Simulation summary

RPBE + Boltzmann transport with electron-phonon scattering run on cubic HfIr3 (space group No. 221) (remark: the same calculation in r2SCAN missed its lab check on Hall coefficients for a constant mean free path) finished: ordinary Hall coefficient for ωcτ ≪ 1 at 295 K (RH < 0 for electrons) = 3.92 ×10⁻¹⁰ m³/C, phonon-limited Hall mobility μH at 295 K = 31 cm²/(V s)
HSE06 on r2SCAN+rVV10 geometries run on tetragonal (P42/nmc) ZrO2:Ca with Ca at a cation-site fraction of 3.12% and compensating V_O at an O-site fraction of 1.56%, εxx = εyy = -1% referred to the polar phase's (001) plane, this phase's own lowest-energy orientation, one SQS realization, Zr31CaO63 (remark: the same calculation in r2SCAN+rVV10 missed its lab check) finished: energy relative to the polar o-phase (Pca2_1) film = 20.0 meV per formula unit
LDA run on Lu-substituted wurtzite AlN (33.3% cation-site substitution), stress-free, one Al32Lu16N48 SQS, homogeneous ferroelectric reversal along the path through the layered-hexagonal nonpolar reference (remark: not checked against measurements) finished: activation barrier for ferroelectric switching = 126.9 meV per formula unit, relative energy of the reversed state (initial state = 0, dopants not redistributed) = 1.9 meV per formula unit, half the switched polarization along c = 109.4 μC cm⁻²
PBE0-D3(BJ)//ωB97X-D3(BJ) run on gas-phase dissociative electron attachment e⁻ + Ta(NtBu)F2 → Ta(NtBu)F + F⁻ (remark: not checked against measurements) finished: thermodynamic threshold energy at 0 K = 3.32 eV
RPBE on r2SCAN+rVV10 geometries run on wurtzite Ga0.67Sc0.33N(0001) capacitor with N-terminated WN(0001) electrodes under short-circuit boundary conditions, 8 cation layers, cation-ordered alloy with the minority species in zigzag chains, NiAs-structured WN strained into lattice match with the film, sharp-interface monodomain model (remark: not checked against measurements; an electrode reconstructed) finished: internal electric field along the film normal (positive along the polarization) = -2.5 MV/cm
transition-state theory on CCSD(T)//PBE0-D3(BJ) run on gas-phase reaction RuCp(allyl)(CO) + H2 → Ru(allyl)H(CO) + CpH (remark: not checked against measurements; the saddle lies below the separated products; oxidative addition wasn't searched) finished: common logarithm of the pseudo-unimolecular rate constant in s⁻¹ at 200 °C with the co-reactant at 100 Pa = -17.9, common logarithm of the pseudo-unimolecular rate constant in s⁻¹ at 300 °C with the co-reactant at 100 Pa = -14.0, common logarithm of the pseudo-unimolecular rate constant in s⁻¹ at 400 °C with the co-reactant at 100 Pa = -11.2
PBE0-D3(BJ)//ωB97X-D3(BJ) run on gas-phase dissociative electron attachment e⁻ + B(NMe2) → B + NMe2⁻ (remark: not checked against measurements) finished: thermodynamic threshold energy at 0 K = 4.70 eV
r2SCAN on r2SCAN+rVV10 geometries run on a free-standing (010) film of 3 cation layers cut from brookite (Pbca) TiO2, indexed on a 9.2 × 5.4 × 5.1 Å cell, bare (remark: not checked against measurements) finished: surface energy per unit area (mean of both faces) = 1.0 J/m2, magnitude of the vacuum potential step across the slab = 0.00 eV
DD-PBE0 run on interstitial molecular N2 in amorphous indium gallium oxide (In:Ga = 1:5), site beside a cavity, molecular N2 when q = 0, no metal–N bond at either end, n-type limit with EF at the CBM, vs. N2 gas (remark: a learned potential made the glass; not checked against measurements; without dispersion; one site in one model) finished: formation energy of the defect in the 0 charge state = 1.20 eV
r2SCAN on r2SCAN+rVV10 geometries run on pristine RuAl (110) facet, O atom (bonded to C) of intact adsorbed Co(CO)3(NO), surface concentration Γ = 1.00 nm⁻² (remark: at best metastable, as a reacted form is lower; a charge-transfer final state, so the main line may lie higher) finished: net Bader charge of the core-ionized oxygen atom, core-hole charge included = -0.71 e, adsorbate's uptake of Bader electrons in response to core ionisation (overstates the charge transfer) = 0.90
PBE0-D3(BJ)/SMD//B3LYP-D4 run on the aqueous cleavage of the Si-H bond of Si(SiH3)3-H (a cluster model of silicon) by water (helped by F⁻), 3 further explicit waters, etchant at 1 mol/L, associative path (remark: this method missed its lab check) finished: free energy of the pre-reaction complex with respect to the isolated reactants at 25 °C = 32.9 kJ/mol, first transition-state Gibbs energy referenced to infinitely separated reactants (silicon–oxygen bond formation and 2 hydrogen transfers, 25 °C) = 105.3 kJ/mol, ΔG of the adduct intermediate with respect to the separate reactants at 25 °C = 96.2 kJ/mol, ΔG(TS2, Si–H cleavage + H transfer) vs. separated reactants at 25 °C = 132.9 kJ/mol, Gibbs energy ΔG of the post-reactive complex relative to the reactants at infinite separation (25 °C) = -11.6 kJ/mol
LAK on r2SCAN geometries run on β-phase Ga2O3 (C2/m) at a doping level of 1.6×10²¹ cm⁻³ (Br substituting for 2.78% of the O atoms), periodic array of neutral dopants, site beside 3 Ga (1 of them tetrahedral), at the undoped r2SCAN lattice, no spin-orbit coupling (remark: not checked against measurements; forms that distort the whole host were lower) finished: EF relative to the CB edge (undoped host, equal number of excess electrons, jellium countercharge) = 1.343 eV
ωB97M-V//PBE0-D3(BJ) run on gas-phase reaction TaCl5 + NH3 → TaCl4(NH2) + HCl (remark: not checked against measurements; the barrier from the reactants' complex may be much higher) finished: HTS − ΣH(separated reactants) at 298 K, one step = 23.8 kJ/mol, ΔG‡ (298 K, 1 bar), one step, relative to separated reactants = 67 kJ/mol, ΔG‡ (500 K, 1 bar), one step, relative to separated reactants = 96 kJ/mol, ΔG‡ (700 K, 1 bar), one step, relative to separated reactants = 125 kJ/mol
harmonic transition-state theory on optB88-vdW//rev-vdW-DF2 run on splitting of chemisorbed SiH2CH2CHCH2 into adsorbed SiHCH2CHCH2 and a hydrogen adatom on Si-terminated NiSi2(111) (remark: the same calculation in rev-vdW-DF2 missed its lab check on barriers; the saddle is mainly another motion than the bond's breaking) finished: 200 °C forward rate constant, log10(k/s⁻¹) = 5.5, 300 °C forward rate constant, log10(k/s⁻¹) = 6.7, 400 °C forward rate constant, log10(k/s⁻¹) = 7.6, log10 of the backward rate constant in site⁻¹ s⁻¹ at 300 °C and unit coverages = 5.6
r2SCAN+rVV10 run on AlN(10-10), with one NH2 on each top Al and one H on each top N, band of the wag of NH2 bonded to Al (one mode per cell) at the reacting site after the step N-H* + HfCl4 → N-HfCl3* + HCl, 0.9 nm² cell (remark: noisy force constants; the product may have lower forms; less sure, as it couples to atoms that were held) finished: band position (harmonic approximation) = 480 cm^-1, harmonic wavenumber with deuterium substituted for hydrogen = 353 cm^-1
TASK on r2SCAN geometries run on InGaZnO4 (R3m) with Ce on 25% of the Ga sites (3.1×10²¹ cm⁻³), crystal with Ga and Zn in separate layers, periodic array of neutral dopants, at the undoped r2SCAN lattice, no spin-orbit coupling (remark: not checked against measurements; dopant states pin the Fermi level, so the carrier count is an estimate) finished: ΔE_VBM (doped minus undoped, host cores aligned) = -0.041 eV, band-unfolding weight of the VBM state = 88 %, cerium character of the valence band edge = 0.4 %, valence band edge spin splitting (minority minus majority) = 0.001 eV, shift of the conduction band minimum on doping, referenced to the host atomic cores = -0.013 eV, spectral weight retained by the conduction band edge = 58 %
LAK on r2SCAN geometries run on non-crystalline InGaZnO4 formed by cooling at 3 kelvin per picosecond, O atom (bonded to 1 In, 2 Ga and 1 Zn; 3.26 Å from the defect) at an O vacancy (charge 0; the missing O was bonded to 3 In; nearest metals In at 1.9 Å, In at 2.0 Å, In at 2.1 Å, Zn at 2.9 Å and Ga at 3.4 Å) (remark: such values missed their lab check; a learned potential made the glass) finished: ¹⁷O C_Q = 1.50 MHz
ωB97X-D3(BJ) run on gaseous Mo(CO)(N2)⁺, sextet, cation of: carbonyl(dinitrogen)molybdenum finished: vibrational zero-point energy = 0.400 eV, harmonic wavenumber of the lowest-frequency vibration = 44 cm^-1, highest harmonic frequency ω_max = 2489 cm^-1
ωB97M-V/SMD//B3LYP-D4 run on the aqueous cleavage of the Si-O bond of Si(OH)-O at a bridgehead of the cage Si(OSiH2O)3SiH (a cluster model of SiO2) by HF with H3O⁺, 3 further explicit waters, etchant at 1 mol/L, its parts already together, associative path (remark: this method missed its lab check) finished: maximum Gibbs energy rise from the reactants or any minimum to a later transition state at 25 °C = 69.9 kJ/mol, log₁₀(k_TST/s⁻¹) per bond (25 °C, [preassociated etchant] = 1 M) = 0.5
DD-PBE0 on HSE06 geometries run on zinc blende gallium(III) arsenide (space group No. 216), O replacing As, charge 0, spin 1/2, about C3v symmetry, nucleus: As with 4 Ga at 2.45 to 2.46 Å, 6.21 Å from the atom with the most spin, mean of 3 alike (remark: this charge is never the stable one; the isotropic part lacks core polarization) finished: Fermi contact hyperfine constant of ⁷⁵As = 53.1 MHz, axial component T of the As-75 hyperfine tensor (A∥ = a_iso + 2T) = 5.37 MHz
r²SCAN run on amorphous oxide with a metal composition of In:Ga:Zn = 5:1:6, O atom (bonded to 2 In, 1 Ga and 1 Zn at 1.94 to 2.22 Å), pristine structure from quench run 2 (remark: such values missed their lab check; a learned potential made the glass) finished: ¹⁷O C_Q = -1.28 MHz, EFG asymmetry parameter η = 0.72
transition-state theory on optB88-vdW//r2SCAN+rVV10 run on W(110) (clean surface), reaction HfCl4 → HfCl3* + Cl* at a full inhibitor layer of methanesulfonic acid (bound by MeSO3H → CH3SO3* + ½ H2; 6.1 per nm²), less one molecule per cell,, surface cell area 1.48 nm², p = 10 Pa (remark: not checked against measurements; from a constrained structure, not a true saddle; the inhibitors move aside, over an unknown barrier; the top may be a constrained point on the way into the layer; with estimated vibrations) finished: Arrhenius parameter Ea for the rate constant from the adsorbed state at 250 °C = 0.87 eV, log10 of the rate constant from the adsorbed state in s⁻¹ at 250 °C = 5.1, log10 of the backward rate constant (s⁻¹) at 250 °C = 4.6, lg(rf / s⁻¹) per site, reverse reaction excluded, T = 250 °C = 2.9
GGA-PBEsol run on cubic copper (space group No. 225), W solute atom at the (111) surface, unreconstructed stepped (332) surface, 11.7 Å wide terraces, close-packed B steps with triangular microfacets, one first-layer Cu at the step bottom replaced by W every 7.6 Å along the step finished: Δz above the unrelaxed step-edge atoms = -2.02 Å, in-plane offset Δx from the unrelaxed step edge in the step-down direction = 0.79 Å, closest W-Cu contact = 2.51 Å
r²SCAN run on Sc-substituted wurtzite AlN (33.3% cation-site substitution), ε = 0% (biaxial), (0001) film, Al32Sc16N48 SQS supercell, collective wurtzite-to-wurtzite inversion via the layered-hexagonal geometry (remark: the same calculation in r2SCAN+rVV10 missed its lab check; real films switch at far lower fields) finished: homogeneous-switching coercive field from the path's steepest slope, forward = 23.3 MV/cm, intrinsic coercive field from max. dE/dP along the path, backward switching = 23.2 MV/cm